Relaxed structures from a DFT study of interstitial Fe in Al2O3 (R-3c)

They can include metastable forms, forms that only their symmetry keeps from distorting, and reference structures, such as a clean host or a free molecule. Many lattices were held, and may come from another functional. Learned potentials proposed many of the starting structures, and made any amorphous part.

A supercell with the defect (76 Al, 1 Fe and 114 O atoms, charge +2), relaxed in r2SCAN:
191
Lattice="4.7596 10.9917 -4.3321 7.1393 -9.6178 -4.3321 -11.8989 -1.374 -4.3321" pbc="T T T"
Al 0.017 -0.011 -11.056
Al 0.003 -2.754 -10.585
Al 2.383 1.38 -10.587
Al -2.38 1.374 -10.446
O -3.107 -2.864 -9.751
O 4.03 -1.26 -9.751
O 1.463 0.002 -9.75
O 4.036 1.266 -9.754
O 1.654 2.863 -9.751
O -3.113 5.387 -9.75
O -3.108 -5.389 -9.746
O -0.922 -4.124 -9.744
O 1.651 -2.858 -9.747
O -0.721 -1.267 -9.746
O -3.308 -0.01 -9.724
O 6.211 -0.008 -9.745
O -0.717 1.262 -9.724
O -3.114 2.87 -9.724
O -0.922 4.131 -9.747
Al -4.754 -5.487 -8.901
Al -0.001 -5.491 -8.906
Al -2.373 -1.394 -8.908
Al 2.385 -1.375 -8.909
Al 7.131 -1.379 -8.9
Al 4.749 2.748 -8.901
Al -4.78 2.752 -8.908
Al 0.014 2.764 -8.909
Al -2.382 6.875 -8.909
Al -4.735 -8.214 -8.398
Al -2.378 -4.127 -8.419
Al 2.375 -4.112 -8.427
Al -4.773 -0.016 -8.42
Al 0.02 -0.004 -8.42
Al 4.755 0.002 -8.423
Al 9.533 -0.036 -8.398
Al -2.387 4.142 -8.42
Al 2.383 4.126 -8.419
Al -4.759 8.239 -8.422
O -3.854 -9.62 -7.591
O -1.657 -8.355 -7.585
O 0.718 -6.757 -7.583
O -4.022 -6.749 -7.578
O -6.215 -5.499 -7.588
O -1.456 -5.494 -7.577
O 3.32 -5.501 -7.582
O -4.029 -4.233 -7.582
O 0.735 -4.237 -7.574
O 5.493 -4.245 -7.58
O -6.412 -2.638 -7.585
O -1.647 -2.64 -7.578
O 3.114 -2.638 -7.583
O 7.871 -2.632 -7.584
O -3.837 -1.383 -7.582
O 0.927 -1.375 -7.578
O 5.686 -1.37 -7.584
O 10.446 -1.385 -7.578
O -6.414 -0.115 -7.577
O -1.645 -0.122 -7.604
O 3.111 -0.112 -7.584
O 7.875 -0.096 -7.591
O -4.042 1.486 -7.605
O 0.736 1.49 -7.582
O 5.49 1.489 -7.588
O -6.222 2.746 -7.578
O 3.301 2.749 -7.582
O -1.452 2.758 -7.604
O -4.039 4.015 -7.582
O 0.729 4.016 -7.578
O 5.476 4.013 -7.578
O -6.41 5.606 -7.582
O -1.652 5.612 -7.578
O 3.107 5.608 -7.577
O -3.838 6.871 -7.585
O 0.922 6.876 -7.574
O -6.414 8.132 -7.588
O -1.652 8.137 -7.583
O -4.036 9.732 -7.584
O -6.384 -8.353 -7.531
O 10.237 1.462 -7.53
O 8.047 2.77 -7.53
Al -2.38 1.374 -6.883
Al -2.374 -6.866 -6.733
Al -7.138 -6.85 -6.724
Al 2.328 -6.82 -6.744
Al -4.764 -2.753 -6.744
Al 9.52 -2.755 -6.733
Al 0.007 -2.748 -6.742
Al 4.761 -2.728 -6.743
Al -7.143 1.368 -6.742
Al 2.386 1.373 -6.744
Al 7.122 1.365 -6.724
Al -4.762 5.502 -6.744
Al -0.003 5.502 -6.742
Al 4.753 5.499 -6.733
Al -2.397 9.609 -6.743
Al 2.311 -9.638 -6.253
Al -4.755 -5.49 -6.252
Al -0.016 -5.485 -6.254
Al 4.777 -5.426 -6.252
Al -7.145 -1.378 -6.263
Al -2.381 -1.394 -6.273
Al 2.386 -1.377 -6.263
Al 7.143 -1.38 -6.255
Al 4.753 2.749 -6.252
Al -9.502 2.757 -6.254
Al -4.776 2.759 -6.273
Al 0.018 2.757 -6.273
Al -2.381 6.877 -6.263
Al 2.378 6.85 -6.254
Al 7.133 6.87 -6.255
O -3.135 0.11 -5.466
O -0.907 1.352 -5.466
O -3.097 2.66 -5.466
O 4.004 -9.682 -5.417
O 6.382 -8.179 -5.417
O 1.664 -8.119 -5.415
O -0.918 -6.866 -5.414
O 3.892 -6.871 -5.418
O -3.107 -5.606 -5.412
O 1.663 -5.609 -5.416
O 6.415 -5.626 -5.414
O -5.49 -4.011 -5.415
O -0.729 -4.004 -5.413
O 4.027 -4.001 -5.413
O 6.218 -2.754 -5.423
O -8.063 -2.75 -5.418
O -3.304 -2.745 -5.408
O 1.455 -2.743 -5.413
O -10.237 -1.487 -5.413
O -5.497 -1.495 -5.418
O -0.739 -1.472 -5.405
O 4.033 -1.486 -5.419
O -7.863 0.111 -5.412
O 1.663 0.11 -5.418
O 6.41 0.106 -5.418
O -10.449 1.365 -5.416
O -5.665 1.376 -5.405
O 3.838 1.374 -5.415
O -7.862 2.634 -5.413
O 1.649 2.633 -5.409
O 6.403 2.632 -5.414
O -5.485 4.233 -5.409
O -0.735 4.218 -5.405
O 4.029 4.234 -5.411
O -3.306 5.507 -5.419
O 1.453 5.492 -5.412
O 6.213 5.496 -5.419
O -0.732 6.754 -5.413
O 4.026 6.76 -5.414
O 1.647 8.366 -5.416
O 6.404 8.359 -5.422
O 3.819 9.623 -5.415
Al -2.383 -4.125 -4.574
Al 2.379 -4.112 -4.568
Al -9.51 -0.005 -4.568
Al -4.784 -0.03 -4.598
Al 0.038 -0.006 -4.598
Al 4.756 -0.004 -4.577
Al 2.384 4.12 -4.574
Al -2.393 4.158 -4.598
Al 4.765 8.234 -4.569
Al -2.38 1.374 -4.388
Al 4.76 -8.244 -4.277
Al 2.342 -6.864 -4.066
Al -4.765 -2.757 -4.095
Al 0 -2.758 -4.097
Al 4.763 -2.745 -4.091
Al -7.148 1.379 -4.097
Al 2.39 1.374 -4.095
Al 0.009 5.501 -4.097
Al 4.754 5.496 -4.087
O 3.119 -5.398 -3.259
O 0.925 -4.127 -3.252
O -1.647 -2.869 -3.251
O 3.109 -2.866 -3.252
O 3.298 -0.004 -3.251
O 0.929 4.13 -3.251
O 0.717 -1.26 -3.248
O -4.036 -1.245 -3.25
O -6.21 0.009 -3.248
O -1.512 0.001 -3.247
O 0.715 1.249 -3.249
O -4.003 1.309 -3.248
O -1.625 2.812 -3.247
O 3.103 2.856 -3.242
O 3.109 5.382 -3.245
Al -2.397 -1.444 -2.412
Al 2.396 -1.385 -2.41
Al 0.069 2.768 -2.412
Fe -2.38 1.373 -2.166
Al 0.052 -0.049 -1.92
